Within PBEsol with a finer k-mesh on r2SCAN+rVV10 geometries, a T-phase (P4mm) PbTiO₃ (001) layer between two grounded Cr (001) contacts (16 cation planes thick, ending in TiO2 below and PbO above, bcc Cr strained to fit the film, abrupt single-domain model, polarized toward the top interface) (remark: the same calculation in HSE06 missed its lab check; carriers spilled into the film in r2SCAN+rVV10, so barriers and fields reflect a pinned band edge, not the interface) is found to have an electron barrier (interface that the polarization points away from) of 0.27 eV, an electron barrier (interface that the polarization points toward) of -0.06 eV, a hole barrier (interface that the polarization points away from) of 1.41 eV and a hole barrier (interface that the polarization points toward) of 1.74 eV.